Computed values

| Formula | Case | Functional | Remark | Result |
|---|---|---|---|---|
| non-crystalline In-Ga oxide of metal composition In:Ga = 1:5 | O vacancy holding one H (charge 0; as H on metal; the missing O was bonded to 1 In and 2 Ga; nearest metals Ga at 1.9 Å, In at 2.2 Å, Ga at 2.3 Å, Ga at 3.1 Å and Ga at 3.5 Å) | LAK on r2SCAN geometries | not checked against measurements; a learned potential made the glass; this form is never the stable one in HSE06 | standard deviation of the whole ESR pattern from In, Ga and H hyperfine splittings 362.9 mT; standard deviation of the whole ESR pattern from In, Ga and H hyperfine splittings (without the nucleus that adds most) 21.4 mT; participation ratio of the spin (as a share of a cell of about 180 atoms) 0.039 |
| In2O3 with an amorphous structure | O vacancy holding one H (charge 0; as H on metal; the missing O was bonded to 4 In; nearest metals In at 2.4 Å, In at 2.5 Å, In at 2.5 Å, In at 2.5 Å and In at 2.6 Å) | HSE06 on r2SCAN geometries | not checked against measurements; a learned potential made the glass; it may ionize in a larger cell; this form is never the stable one in HSE06 | standard deviation of the whole ESR pattern from In, Ga and H hyperfine splittings 363.2 mT; standard deviation of the whole ESR pattern from In, Ga and H hyperfine splittings (without the nucleus that adds most) 55.6 mT; participation ratio of the spin (as a share of a cell of about 180 atoms) 0.039 |
| non-crystalline In-Ga oxide of metal composition In:Ga = 1:2 | O vacancy holding one H (charge 0; as H on metal; the missing O was bonded to 2 In and 2 Ga; nearest metals Ga at 1.7 Å, Ga at 2.3 Å, In at 2.4 Å, In at 2.6 Å and Ga at 3.6 Å) | HSE06 on r2SCAN geometries | not checked against measurements; a learned potential made the glass; it may ionize in a larger cell; this form is never the stable one in HSE06 | standard deviation of the whole ESR pattern from In, Ga and H hyperfine splittings 128.4 mT; standard deviation of the whole ESR pattern from In, Ga and H hyperfine splittings (without the nucleus that adds most) 26.1 mT; participation ratio of the spin (as a share of a cell of about 180 atoms) 0.026 |
| amorphous In-Ga oxide (In:Ga = 2:1) | O vacancy (charge +1; the missing O was bonded to 2 In and 1 Ga; nearest metals In at 2.0 Å, Ga at 2.0 Å, In at 2.0 Å, In at 3.5 Å and In at 3.9 Å) | LAK on r2SCAN geometries | not checked against measurements; a learned potential made the glass; the structure isn't a minimum in HSE06; it may ionize in a larger cell; this form is never the stable one in HSE06 | standard deviation of the whole ESR pattern from In, Ga and H hyperfine splittings 260.3 mT; standard deviation of the whole ESR pattern from In, Ga and H hyperfine splittings (without the nucleus that adds most) 163.3 mT; participation ratio of the spin (as a share of a cell of about 180 atoms) 0.065 |
| non-crystalline In-Zn oxide of metal composition In:Zn = 1:5 | O vacancy holding one H (charge 0; with one electron trapped on metals) | DFT-r2SCAN | not checked against measurements; a learned potential made the glass; such forms are almost never the stable ones; most sites may ionize in a larger cell; some sites aren't minima in HSE06; some sites have a separate and much higher structure than the next lower charge's | standard deviation of the whole ESR pattern from In, Ga and H hyperfine splittings (mean over 9 sites) 215.6 mT; standard deviation of the whole ESR pattern from In, Ga and H hyperfine splittings (lowest of 9 sites) 6.6 mT; standard deviation of the whole ESR pattern from In, Ga and H hyperfine splittings (highest of 9 sites) 640.2 mT; scatter (1σ) of the standard deviation of the whole ESR pattern from In, Ga and H hyperfine splittings (over 9 sites) 213.5 mT |
| a-InGaZnO (In:Ga:Zn = 1:1:2) | O vacancy with one H 3.1 Å away (charge 0; as H on metal; the missing O was bonded to 2 Ga and 1 Zn; the metals nearest to the vacant site are In at 1.9 Å, Zn at 2.2 Å, Ga at 2.7 Å, In at 3.0 Å and Ga at 3.1 Å) | HSE06 on r2SCAN geometries | not checked against measurements; a learned potential made the glass; it may ionize in a larger cell; this form is never the stable one in HSE06 | standard deviation of the whole ESR pattern from In, Ga and H hyperfine splittings 449.7 mT; standard deviation of the whole ESR pattern from In, Ga and H hyperfine splittings (without the nucleus that adds most) 7.1 mT; participation ratio of the spin (as a share of a cell of about 160 atoms) 0.034 |